With HSE06-D3(BJ)//r2SCAN+rVV10, we obtain for the reaction Zr* + 4 F* + 4 CH3OH(g) → Zr vacancy + Zr(OCH3)4(g) + 4 HF(g) at a top Zr atom (originally bonded to 6 F) on amorphous ZrF₄ (1.39 nm² slab cell) (remark: r2SCAN+rVV10 missed its lab check on which materials etch; one site of one small amorphous model) an overall reaction energy per atom removed of 4.47 eV.
Calculations on the reaction Ga* + 3 F* + C2H6(g) → Ga vacancy + GaF2(C2H5)(g) + HF(g) at a top Ga atom (originally bonded to 6 F) on GaF₃(01-12) (6-fold coordinated site) (2.01 nm² slab cell) with RPBE//r2SCAN+rVV10 (remark: r2SCAN+rVV10 missed its lab check on which materials etch) yield an overall reaction energy per atom removed of 2.61 eV.
With RPBE//r2SCAN+rVV10, we obtain for the reaction Sn* + 4 F* + 4 Htfac(g) → Sn vacancy + Sn(tfac)4(g) + 4 HF(g) (tfac = trifluoroacetylacetonate) at a top Sn atom (originally bonded to 5 O and 1 F) on fluorinated rutile SnO₂(110) surface with F coverage of 9.3 nm⁻² (1.29 nm² slab cell) (remark: r2SCAN+rVV10 missed its lab check on which materials etch; sensitive to the slab's thickness; the last uptake includes an O atom's return to its site) an overall reaction energy per atom removed of 4.47 eV.
Calculations on the reaction Zr* + 4 F* + HI(g) → Zr vacancy + ZrF3I(g) + HF(g) at a top Zr atom (originally bonded to 6 F; already out on the surface, 6.4 Å from its lattice site) on F-terminated m-ZrO₂(-111) (18.0 F nm⁻²) (with surface reconstruction, 1.33 nm² surface cell) with RPBE//r2SCAN+rVV10 (remark: r2SCAN+rVV10 missed its lab check on which materials etch; the surface has many rebuilt forms, and lower ones may exist; the surface is metastable, as it has a lower form) yield an overall reaction energy per atom removed of 1.26 eV.
With HSE06-D3(BJ)//r2SCAN+rVV10, we obtain for the reaction Al* + 3 F* + 2 pyridine(g) → Al vacancy + AlF3(py)2(g) (py = pyridine) at a top Al atom (originally bonded to 6 F) on α-AlF3(01-12) at its sixfold site (1.92 nm² cell) (remark: not checked against measurements) an overall reaction energy per atom removed of 2.56 eV.
Calculations on the reaction Cu* + Cl* + en(g) → Cu vacancy + CuCl(en)(g) (en = ethylenediamine) at a top Cu atom (originally bonded to 3 Cl) on CuCl(110) (1.60 nm² cell) with rev-vdW-DF2//r2SCAN+rVV10 (remark: not checked against measurements; the whole slab distorted, so it may not be the real surface) yield an overall reaction energy per atom removed of 0.59 eV.
With HSE06-D3(BJ)//r2SCAN+rVV10, we obtain for the etch reaction CaO(s) + 2 HCl(g) + TMEDA(g) → CaCl2(TMEDA)(g) + H2O(g) (TMEDA = tetramethylethylenediamine) of CaO bulk in Fm-3m (remark: only r2SCAN+rVV10 has a lab check's verdict) an overall reaction energy per atom removed of -1.02 eV.
With HSE06-D3(BJ)//r2SCAN+rVV10, we obtain for the etch reaction FeF3(s) + CH4(g) → FeF2(CH3)(g) + HF(g) of bulk FeF3 in R-3c (remark: only r2SCAN+rVV10 has a lab check's verdict) an overall reaction energy per atom removed of 3.75 eV.
With r2SCAN+rVV10, we obtain for the etch reaction MgF2(s) + Htfac(g) → MgF(tfac)(g) + HF(g) (tfac = trifluoroacetylacetonate) of MgF₂ bulk in P42/mnm an overall reaction energy per atom removed of 3.51 eV.
Calculations on the reaction Mg* + 2 Cl* + PF3(g) → Mg vacancy + MgCl2(PF3)(g) at a top Mg atom (originally bonded to 5 Cl) on MgCl₂(10-14) surface (1.56 nm² slab cell) with RPBE//r2SCAN+rVV10 (remark: not checked against measurements) yield an overall reaction energy per atom removed of 1.90 eV.
With rev-vdW-DF2//r2SCAN+rVV10, we obtain for the etch reaction ScF3(s) + 3 CF3COOH(g) → Sc(CF3COO)3(g) + 3 HF(g) of bulk ScF3 in Pm-3m (remark: only r2SCAN+rVV10 has a lab check's verdict) an overall reaction energy per atom removed of 3.10 eV.
Calculations on the reaction Pb* + 2 F* + 2 C2H6(g) → Pb vacancy + Pb(C2H5)2(g) + 2 HF(g) at a top Pb atom (originally bonded to 7 F) on β-PbF₂ (111) facet (1.35 nm² slab cell) with r2SCAN+rVV10 (remark: this method missed its lab check on which materials etch; may include a rearrangement of the surface; the vacancy's form may be peculiar to r2SCAN+rVV10) yield an overall reaction energy per atom removed of 6.05 eV.
With RPBE//r2SCAN+rVV10, we obtain for the reaction Sn* + 4 F* + 3 Si(CH3)3(OCH3)(g) → Sn vacancy + SnF(OCH3)3(g) + 3 SiF(CH3)3(g) at a top Sn atom (originally bonded to 6 F) on SnF₄(001) surface (1.65 nm² slab cell) (remark: r2SCAN+rVV10 missed its lab check on which materials etch) an overall reaction energy per atom removed of 0.60 eV.
Calculations on the reaction La* + 3 Cl* + 2 SMe2(g) → La vacancy + LaCl3(SMe2)2(g) at a top La atom (originally bonded to 8 Cl) on LaCl₃(10-10) surface (1.96 nm² slab cell) with ωB97M-V//r2SCAN+rVV10 (remark: not checked against measurements) yield an overall reaction energy per atom removed of 3.42 eV.
With ωB97M-V//r2SCAN+rVV10, we obtain for the reaction Mn* + 2 Cl* + 2 H2O(g) → Mn vacancy + Mn(OH)2(g) + 2 HCl(g) at a top Mn atom (originally bonded to 5 Cl) on MnCl₂(10-14) surface (1.58 nm² slab cell) (remark: r2SCAN+rVV10 missed its lab check on which materials etch) an overall reaction energy per atom removed of 4.96 eV.
Calculations on the reaction Hf* + 4 F* + 4 SiCl4(g) → Hf vacancy + HfCl4(g) + 4 SiFCl3(g) at a top Hf atom (originally bonded to 6 F) on HfF₄(-111) surface (1.78 nm² slab cell) with HSE06-D3(BJ)//r2SCAN+rVV10 (remark: r2SCAN+rVV10 missed its lab check on which materials etch) yield an overall reaction energy per atom removed of 1.55 eV.